DFT results

C14H12O8S4 (P-1, no. 2), +0.5% strain applied along the [001] axis
functional: rVV10
remark: doubtful: the cell isn't fully relaxed
calculated Eg: 0.72 eV

AgNiF4 (P2_1/c, no. 14), spiral magnetic structure, 90° turn angle
functional: PBEsol+U
calculated Eg: 0.00 eV

Cu4Zn5 (I4/mmm, no. 139), (001)-plane biaxial strain: -1%
functional: SOGGA
calculated Eg: 0.00 eV

WAlO4 (Cmmm, no. 65), +1.5% biaxial strain parallel to (001), zero out-of-plane strain
functional: DFT-r2SCAN
calculated Eg: 0.00 eV

KC2N2I (C2/m, no. 12)
functional: DFT-PBEsol
calculated Eg: 4.30 eV

CuFeBr2I2 (P1, no. 1)
functional: SCAN+rVV10
calculated Eg: 0.80 eV

NbMoCo (Cm, no. 8)
functional: r²SCAN+rVV10
calculated Eg: 0.00 eV

PbZrO3 (R-3, no. 148)
functional: PBE0-1/3
calculated Eg: 5.16 eV

Sc5AgAu4 (P4/mmm)
functional: DFT-HSE06
calculated Eg: 0.00 eV

C20H17ClN2O4 (P1), at 4 GPa
functional: GW (G0W0 from r²SCAN)
calculated Eg: 5.22 eV

BaMoPO6 (P312, no. 149)
functional: PBEsol+DMFT
calculated Eg: 0.48 eV

Ga7AlP4Bi4 (R3m, no. 160)
functional: DFT-PBEsol
calculated Eg: 0.00 eV

TaFeAgO6 (P312), on the lattice of TaRuAgO6
functional: DFT-PBEsol
calculated Eg: 0.00 eV

delta-K3AlF6, relaxed from Immm
functional: GW (G0W0 from PBE)
remark: doubtful: differences from other cells or methods may come from unequal k-meshes, smearings or other settings
calculated Eg: 10.33 eV

Zr2CrMnCo2 (Cmcm, no. 63), (100)-plane biaxial strain: -3%
functional: DFT-HSE06
remark: doubtful: it relaxed to a cell whose proportions differ from the given one's by over 8%
calculated Eg: 0.00 eV

Sc5CuSe6S2 (R3m, no. 160), (0001)-plane biaxial strain: -0.5%
functional: DFT-PBEsol
calculated Eg: 0.79 eV

MgCoCu2B (P4/mmm, no. 123)
functional: DFT-HSE06
calculated Eg: 0.00 eV

Ta9Ir (C2/m, no. 12), +2% strain applied along the [010] axis
functional: DFT-PBEsol
calculated Eg: 0.00 eV

MgCdS2 (Cm, no. 8)
functional: DFT-HSE06
calculated Eg: 3.16 eV

TiWN2 (P3m1, no. 156), uniaxially strained by +1.6% along [1-100], zero transverse strain
functional: DFT-PBEsol
calculated Eg: 0.00 eV

FeMn2S4 (C2/m, no. 12)
functional: DFT-HSE06
remark: doubtful: the cell isn't fully relaxed
calculated Eg: 0.00 eV

MnPd5 (Amm2, no. 38), -0.75% strain applied along the [100] axis
functional: DFT-HSE06
calculated Eg: 0.00 eV

K2InH5 (P4/mmm)
functional: vdW-DF-cx
calculated Eg: 1.19 eV

C2N2S (Pbca, no. 61), (100)-plane biaxial strain: +2%
functional: RS-DDH
calculated Eg: 6.69 eV